DFT results

| formula | symmetry | method | result |
|---|---|---|---|
| TlAgZnF6 | P-31c | r2SCAN with spin–orbit coupling | spin splitting ΔEVB 0.00 meV; valence-band linear Rashba/Dresselhaus spin-splitting coefficient 0.00 eV Å; spin splitting ΔCB 0.00 meV; CB spin-splitting coefficient α 0.00 eV Å |
| KLiSeCl6 | P312 | r2SCAN with spin–orbit coupling | spin splitting ΔEVB 25 meV; spin splitting ΔCB 210 meV |
| K3ScIn2O6 | C2/m | r2SCAN with spin–orbit coupling | spin splitting ΔEVB 0.00 meV; valence-band linear Rashba/Dresselhaus spin-splitting coefficient 0.00 eV Å; spin splitting ΔCB 0.00 meV; CB spin-splitting coefficient α 0.00 eV Å |
| C3H13Cl2N3OPt | P-1 | r2SCAN with spin–orbit coupling | spin splitting ΔEVB 0.00 meV; valence-band linear Rashba/Dresselhaus spin-splitting coefficient 0.00 eV Å; spin splitting ΔCB 0.00 meV; CB spin-splitting coefficient α 0.00 eV Å |
| C13H13N5S | P-1 | r2SCAN with spin–orbit coupling | spin splitting ΔEVB 0.00 meV; valence-band linear Rashba/Dresselhaus spin-splitting coefficient 0.00 eV Å; spin splitting ΔCB 0.00 meV; CB spin-splitting coefficient α 0.00 eV Å |
| Rb2VSe2S | C2/m | r2SCAN with spin–orbit coupling | spin splitting ΔEVB 0.00 meV; valence-band linear Rashba/Dresselhaus spin-splitting coefficient 0.00 eV Å; spin splitting ΔCB 0.00 meV; CB spin-splitting coefficient α 0.00 eV Å |
| Sr6AsN2I3 | C2/m | r2SCAN with spin–orbit coupling | spin splitting ΔEVB 0.00 meV; valence-band linear Rashba/Dresselhaus spin-splitting coefficient 0.00 eV Å; spin splitting ΔCB 0.00 meV; CB spin-splitting coefficient α 0.00 eV Å |
| Bi2OSe2 | Cmc21 | r2SCAN with spin–orbit coupling | spin splitting ΔEVB 41 meV; spin splitting ΔCB 730 meV |
| Li4RaBi2 | R-3m | r2SCAN with spin–orbit coupling | spin splitting ΔEVB 0.00 meV; valence-band linear Rashba/Dresselhaus spin-splitting coefficient 0.00 eV Å; spin splitting ΔCB 0.00 meV; CB spin-splitting coefficient α 0.00 eV Å |
| KTlSr2Br6 (potassium thallium strontium bromide) | R3 | r2SCAN with spin–orbit coupling | spin splitting ΔEVB 13 meV; valence-band linear Rashba/Dresselhaus spin-splitting coefficient 0.10 eV Å; spin splitting ΔCB 33 meV; CB spin-splitting coefficient α 0.26 eV Å |
| C22H36N6NiO2S4 | P-1 | r2SCAN with spin–orbit coupling | spin splitting ΔEVB 0.00 meV; valence-band linear Rashba/Dresselhaus spin-splitting coefficient 0.00 eV Å; spin splitting ΔCB 0.00 meV; CB spin-splitting coefficient α 0.00 eV Å |
| NaAl(CO3)(OH)2 | Imma | r2SCAN with spin–orbit coupling | spin splitting ΔEVB 0.00 meV; valence-band linear Rashba/Dresselhaus spin-splitting coefficient 0.00 eV Å; spin splitting ΔCB 0.00 meV; CB spin-splitting coefficient α 0.00 eV Å |
| CsFe4HC13O13 | Cc | r2SCAN with spin–orbit coupling | spin splitting ΔEVB 2 meV; spin splitting ΔCB 1 meV |
| PbInGaF6 (lead indium gallium fluoride) | P312 | r2SCAN with spin–orbit coupling | spin splitting ΔEVB 1 meV; spin splitting ΔCB 75 meV; CB spin-splitting coefficient α 0.45 eV Å |
| layered perovskite Li2SrTa2O7 | I4/mmm | r2SCAN with spin–orbit coupling | spin splitting ΔEVB 0.00 meV; valence-band linear Rashba/Dresselhaus spin-splitting coefficient 0.00 eV Å; spin splitting ΔCB 0.00 meV; CB spin-splitting coefficient α 0.00 eV Å |
| KGeICl2 | P21/m | r2SCAN with spin–orbit coupling | spin splitting ΔEVB 0.00 meV; valence-band linear Rashba/Dresselhaus spin-splitting coefficient 0.00 eV Å; spin splitting ΔCB 0.00 meV; CB spin-splitting coefficient α 0.00 eV Å |